[r2SCAN+D4] Th2Ga (I4/mcm), Si substituting for Ga, 1 in 8: average DOS within approximately ±0.4 eV of the Fermi level = 0.953 states/eV per atom
[SevenNet-0 (machine-learned potential)] CaGa2Sb2 (calcium gallium antimonide) (R-3m, #166), neutral Ca vacancy defect (Vac_Ca), 35-atom cell, from the pure elements: formation energy = 1.89 eV
[DFT-PBEsol] InGa2AlP4 (indium gallium aluminum phosphide) (Cm, #8), neutral In on the Al site (In_Al), 32-atom cell, from the pure elements: formation energy = 0.91 eV
[DFT-PBEsol] MgCdZn2O4 (magnesium cadmium zinc oxide) (Amm2, #38), (010)-oriented surface, 7.9 Å film: CBM depth below vacuum = 5.57 eV